First-principles data

- MoSI [F-43m, no. 216]: r²SCAN+rVV10, averaged at 300 K direction-averaged hole mass 5.69 m₀